formula & space group & case & functional & remark & lowest-formation-energy charge state in the dislocation core, E_F at midgap [e] & most stable charge state in the bulk with the Fermi level at mid-gap [e] \\
\hline
Si & Fd-3m & B on Si's site at the Lomer edge dislocation, Burgers vector 1/2⟨110⟩, line along ⟨110⟩, glide plane (001), core structure: 5/7 ring, one defect per 15.4 Å of line & HSE06 on r²SCAN geometries & not checked against measurements; the crystal between the cell's cores is strongly sheared & -1 & -1 \\